DFT results

## Al16Co3Zr4 [P4/mmm, tetragonal]
DFT-r2SCAN results
interband ε2 (0.5 eV): 46
interband ε2 (0.75 eV): 40
interband ε2 (1 eV): 38
interband ε2 (1.25 eV): 32
interband ε2 (1.5 eV): 27
interband ε2 (2 eV): 20